DFT results

We ran hybrid DFT (HSE06) on a Si dangling bond (backed by two Si and one O) near the interface of HfO2/SiO2 on Si(001) (model 2) (0.5 Å into the Si from interface 1, the upper (001) face of Si against SiO2, total charge 0, reaction: Si• + NH3 → Si-NH2 + H) (remark: one path at one site in one model; the bonds that change differ from those named; the released atom ends up bonded, not free; not checked against measurements) and found that its ΔETS vs. DB⁰ + NH₃(g) is 0.04 eV and its final-state energy on the reaction path, measured from the unreacted neutral dangling bond and isolated NH₃ is -1.40 eV.
When a Ga dangling bond (backed by three N) near the interface of SiO2 on the polar faces of Al0.25Ga0.75N (0.6 Å into the Al0.25Ga0.75N from interface 1, the metal face, (0001), of Al0.25Ga0.75N against SiO2, total charge 0, reaction: among the atoms of Ga• + NH3, a step that breaks N-H and forms Ga-H) is calculated with HISS (remark: one path at one site in one model; a more direct path may be much lower; not checked against measurements), the ΔETS vs. DB⁰ + NH₃(g) is 0.20 eV.